First-principles data

## BiSbSeTe2 (P21/m)
PBE+D3(BJ) results
minimum first-shell coordination distance d_min of Sb: 2.719 angstrom
distance from Sb to its farthest first-shell neighbor: 3.236 angstrom